Computed values

We ran TASK on r2SCAN geometries on heavily silicon-doped InP (F-43m, 1.2×10²¹ dopant atoms/cm³ on 6.25% of the phosphorus sites) (neutral dopants in a periodic supercell, lattice constants fixed at the undoped r2SCAN+rVV10 values, without SOC) (remark: not checked against measurements) and found that its shift of the valence band edge on doping (aligned at the host's cores) is 0.255 eV, its spectral weight kept by the valence band edge is 88 %, its share of the valence band edge on Si is 8.4 %, its shift of the conduction band edge on doping (aligned at the host's cores) is 0.173 eV, its spectral weight kept by the conduction band edge is 96 % and its share of the conduction band edge on Si is 1.8 %.
We ran DFT (r2SCAN) on β-Ga2O3:W (C2/m) with [W] = 1.6×10²¹ cm⁻³ (4.17% of the Ga sites) (dopants: neutral and periodic, site neighbors: 6 O, lattice: undoped r2SCAN, site symmetry: m, SOC: off) (remark: not checked against measurements; dopant states pin the Fermi level, so the carrier count is an estimate) and found that its shift of the valence band edge on doping (aligned at the host's cores) is -0.050 eV, its spectral weight kept by the valence band edge is 98 %, its share of the valence band edge on W is 0.1 %, its spin splitting of the valence band edge (minority minus majority) is 0.017 eV, its shift of the conduction band edge on doping (aligned at the host's cores) is 0.104 eV and its spectral weight kept by the conduction band edge is 80 %.
When Se-site-doped 2H-WSe2 (P63/mmc) with an atomic ratio P/(Se + P) of 1.56% (5.0×10²⁰ cm⁻³) (layered bulk, neutral dopants in a periodic supercell, undoped r2SCAN+rVV10 lattice parameters, without SOC) is calculated with r2SCAN on r2SCAN+rVV10 geometries (remark: not checked against measurements), the shift of the valence band edge on doping (aligned at the host's cores) is 0.083 eV, the spectral weight kept by the valence band edge is 93 %, the share of the valence band edge on P is 3.6 %, the shift of the conduction band edge on doping (aligned at the host's cores) is 0.024 eV, the spectral weight kept by the conduction band edge is 99 % and the share of the conduction band edge on P is 0.2 %.
When P63mc 4H-SiC with 1.56% substitution of Si by Ga (7.6×10²⁰ cm⁻³) (ordered neutral h-site dopants, 4 C neighbors, undoped-host lattice (r2SCAN), site sym. 3m, w/o SOC) is calculated with HSE06 on r2SCAN geometries (remark: not checked against measurements; another form is close in energy, and other methods may prefer it), the shift of the valence band edge on doping (aligned at the host's cores) is 0.143 eV, the spectral weight kept by the valence band edge is 84 %, the share of the valence band edge on Ga is 3.8 %, the shift of the conduction band edge on doping (aligned at the host's cores) is 0.055 eV, the spectral weight kept by the conduction band edge is 99 % and the share of the conduction band edge on Ga is 0.5 %.
When Si3Ge (space group P-4m2) in which Sb replaces 0.694% of the Si atoms (2.5×10²⁰ cm⁻³) (ordered alloy, periodic array of neutral dopants, site beside 2 Si and 2 Ge, at the undoped r2SCAN lattice, site symmetry mm2, no spin-orbit coupling) is calculated with TASK on r2SCAN geometries (remark: not checked against measurements; another form is close in energy, and other methods may prefer it), the shift of the valence band edge on doping (aligned at the host's cores) is -0.014 eV, the spectral weight kept by the valence band edge is 99 %, the share of the valence band edge on Sb is 0.7 %, the shift of the conduction band edge on doping (aligned at the host's cores) is -0.038 eV, the spectral weight kept by the conduction band edge is 100 % and the share of the conduction band edge on Sb is 1.3 %.
When SnO2 (P42/mnm) with Sb on 4.17% of the Sn sites (1.1×10²¹ cm⁻³) (periodic array of neutral dopants, at the undoped r2SCAN lattice, no spin-orbit coupling) is calculated with HSE06 on r2SCAN geometries (remark: not checked against measurements), the shift of the valence band edge on doping (aligned at the host's cores) is -0.047 eV, the spectral weight kept by the valence band edge is 99 %, the share of the valence band edge on Sb is 0.0 %, the shift of the conduction band edge on doping (aligned at the host's cores) is -0.286 eV, the spectral weight kept by the conduction band edge is 98 % and the share of the conduction band edge on Sb is 5.1 %.
We ran DFT (r2SCAN) on Si3Ge (P-4m2) with N on 4.17% of the Si sites (1.5×10²¹ cm⁻³) (ordered alloy, periodic array of neutral dopants, site beside 4 Si, at the undoped r2SCAN lattice, site symmetry m, no spin-orbit coupling) (remark: not checked against measurements; another form is close in energy, and other methods may prefer it) and found that its shift of the valence band edge on doping (aligned at the host's cores) is -0.076 eV, its spectral weight kept by the valence band edge is 78 %, its share of the valence band edge on N is 3.4 %, its spin splitting of the valence band edge (minority minus majority) is -0.040 eV, its shift of the conduction band edge on doping (aligned at the host's cores) is 0.017 eV and its spectral weight kept by the conduction band edge is 93 %.
We ran HSE06 on r2SCAN geometries on B-doped SiGe (F-43m, 8.7×10²⁰ cm⁻³, 3.7% of Ge sites substituted) (ordered alloy, periodic dopants in charge state q = 0, undoped lattice parameters from r2SCAN, w/o SOC) (remark: not checked against measurements) and found that its shift of the valence band edge on doping (aligned at the host's cores) is 0.104 eV, its spectral weight kept by the valence band edge is 99 %, its share of the valence band edge on B is 1.7 %, its shift of the conduction band edge on doping (aligned at the host's cores) is 0.045 eV, its spectral weight kept by the conduction band edge is 98 % and its share of the conduction band edge on B is 0.5 %.
We ran LAK on r2SCAN geometries on C-doped InAs (F-43m, 6.6×10²⁰ cm⁻³, 3.7% of In sites substituted) (neutral dopants in a periodic supercell, lattice constants fixed at the undoped r2SCAN+rVV10 values, without SOC) (remark: not checked against measurements; its carriers are neither clearly free nor bound) and found that its shift of the valence band edge on doping (aligned at the host's cores) is -0.020 eV, its spectral weight kept by the valence band edge is 94 % and its share of the valence band edge on C is 0.3 %.
When SiGe (F-43m) with Al on 0.926% of the Ge sites (2.2×10²⁰ cm⁻³) (ordered alloy, periodic array of neutral dopants, at the undoped r2SCAN lattice, no spin-orbit coupling) is calculated with LAK on r2SCAN geometries (remark: not checked against measurements), the shift of the valence band edge on doping (aligned at the host's cores) is 0.040 eV, the spectral weight kept by the valence band edge is 97 %, the share of the valence band edge on Al is 0.9 %, the shift of the conduction band edge on doping (aligned at the host's cores) is 0.016 eV, the spectral weight kept by the conduction band edge is 99 % and the share of the conduction band edge on Al is 0.2 %.
We ran LAK on r2SCAN geometries on Nb-substituted ZnO (P63mc, Zn-site dopant fraction 2.08%, dopant density 8.8×10²⁰ cm⁻³) (periodic array of neutral dopants, at the undoped r2SCAN lattice, site symmetry m, no spin-orbit coupling) (remark: not checked against measurements; another form is close in energy, and other methods may prefer it) and found that its shift of the valence band edge on doping (aligned at the host's cores) is -0.017 eV, its spectral weight kept by the valence band edge is 86 %, its share of the valence band edge on Nb is 0.1 %, its spin splitting of the valence band edge (minority minus majority) is 0.002 eV, its shift of the conduction band edge on doping (aligned at the host's cores) is -0.015 eV and its spectral weight kept by the conduction band edge is 98 %.
We ran DFT (r2SCAN) on 3C-SiC (space group F-43m) with 0.926% of the Si atoms replaced by As (4.5×10²⁰ cm⁻³) (periodic dopants in charge state q = 0, undoped lattice parameters from r2SCAN, w/o SOC) (remark: not checked against measurements) and found that its shift of the valence band edge on doping (aligned at the host's cores) is -0.015 eV, its spectral weight kept by the valence band edge is 99 %, its share of the valence band edge on As is 0.1 %, its shift of the conduction band edge on doping (aligned at the host's cores) is -0.023 eV, its spectral weight kept by the conduction band edge is 100 % and its share of the conduction band edge on As is 1.3 %.